According to DFT (PBEsol), Cs2CuInBr6 (Fm-3m) (at 1.5 GPa) has a lattice constant a of 10.52 Å, a density of 5.263 g/cm³, a mean distance to the nearest neighbour of 2.810 Å and a mean distance from the Cu site to its 6 nearest neighbours of 2.566 Å.
According to GFN1-xTB (tight binding), MoSSe (P-6m2, No. 187) (ε = -2.4% along [1-100], all other strain components zero) (remark: doubtful: it relaxed to a cell whose proportions differ from the given one's by over 8%) has an energy relative to the unstrained cell of 4.928 meV/atom and a uniaxial stress, positive in tension of -3.575 GPa.